Q: What does DFT-r2SCAN give for a ZrAu2Cd(331) slab [No. 225]?
A: The γ_surf is 1.31 J/m^2.

Task: estimate the rev-vdW-DF2 result for CdI2-type hafnium(IV) sulfide.
Answer: volumetric mass density 6.08 g/cc and E_hull (compound itself excluded from the hull) -68 meV/atom
Experiment gives it a density of 6.03 g/cm³ (hexagonal, theoretical density).

Task: estimate the DFT-HSE06 result for La2CuInSe5 [No. 62].
Answer: magnetic moment per atom 0.00 μ_B/atom

Task: estimate the r2SCAN+rVV10 result for Bi2SeS5 [No. 63].
Answer: mean atomic volume 29.7 Å^3/atom

Q: What does DFT-HSE06 give for Ba8La15SbO32 [No. 166]?
A: The calculated energy gap is 3.43 eV.

Q: What does DFT-r2SCAN give for a SrYCl5(100) slab [No. 15]?
A: The γ_surf is 0.24 J/m^2.

Q: What does DFT-HSE06 give for Lu2TiO5 [No. 40]?
A: The calculated energy gap is 5.01 eV.

Q: What does r2SCAN+rVV10 give for a SrEr2O4(010) slab [No. 62] (atoms: as cut, against: water) (remark: 4f levels left out)?
A: The ionization potential (semilocal DFT) is 4.86 eV and the semilocal EA is 0.57 eV.

Q: What does r2SCAN+U+rVV10 give for Cu7RuV8O32 [No. 1]?
A: The volumetric mass density is 4.78 g/cc and the E_hull (compound itself excluded from the hull) is 100 meV/atom.

Q: What does r2SCAN+U+rVV10 give for Ni5ZrO4(BO3)2 [No. 26]?
A: The shear elastic modulus is 71 GPa and the modulus of elasticity is 187 GPa.

Q: What does DFT-r2SCAN give for a neutral calcium-site vacancy (V_Ca) in CaPdBi2 [No. 129]?
A: The net magnetic moment of the vacancy supercell relative to the pristine supercell is 0.00 Bohr magnetons.

Q: What does DFT-HSE06 give for SbTeSe2 [P1]?
A: The calculated energy gap is 0.66 eV.

Task: estimate the DD-r2SCANH result for Nd5AgSe8 [I-4] (remark: 4f levels left out).
Answer: calculated energy gap 2.27 eV

Task: estimate the RPBE result for a MoTe(10-10) slab [No. 176].
Answer: RPBE adsorption energy of O 1.97 eV

Task: estimate the DFT-HSE06 result for ScSbS3 [No. 160].
Answer: calculated Eg^dir 1.64 eV

Q: What does band alignment in G0W0 (on r2SCAN's bands) give for the (111) surface of Y3InO6 [Ia-3]?
A: The ionisation energy of the most stable surface (G₀W₀) is 7.60 eV and the electron affinity from one-shot GW is 3.07 eV.

Q: What does r2SCAN+U give for SrNi7Al16O32 [C2]?
A: The bulk modulus B0 is 202 GPa.

Q: What does the study of doping limits (r2SCAN, against HSE06's band edges) give for beta-trilithium tantalate?
A: The n-type Fermi-level limit below EC is 0.68 eV and the EF − EV at the p-type doping limit is 1.72 eV.

Task: estimate the DFT-r2SCAN result for Nb4SiC3 MAX phase.
Answer: mean atomic volume 12.6 Å^3/atom

Task: estimate the DFT-r2SCAN result for Y4Ge5Si2 [P2/m].
Answer: magnetic moment per atom 0.00 μ_B/atom

Task: estimate the the study of doping limits (r2SCAN, against HSE06's band edges) result for MgGeP2 [I-42d].
Answer: n-type Fermi-level limit below EC 0.179 eV and EF − EV at the p-type doping limit 0.38 eV

Task: estimate the r2SCAN+rVV10 result for double perovskite Ba2YBiO6.
Answer: vertical energy gap from the conduction band edge to the next band up 3.89 eV, closest approach in energy of the top valence band to the next lower band around the VBM 0.00 eV, hole effective mass in the lightest direction 2.17 m₀, effective hole mass mh* along the direction of largest mass 2.17 m₀, energy separation between the VBM and the opposite-spin valence band edge 0.00 eV and energy separation between the highest and second-highest valence bands at the VBM k-point 0.00 eV

Task: estimate the DFT-r2SCAN result for Sc24CrSe23S24 [No. 1].
Answer: largest site-resolved magnetic moment 3.16 Bohr magnetons, μ0M 0.00 T and FM stabilisation energy against the most favourable competing order -6 meV per magnetic atom

Q: What does RPBE give for a CdBiSb(100) slab [No. 1] (remark: relaxed again to a volume 10% larger than its try's)?
A: The RPBE Ead(CO) is -0.01 eV, the RPBE Ead(COOH) is 0.08 eV and the RPBE adsorption energy difference (CO minus COOH) is -0.09 eV.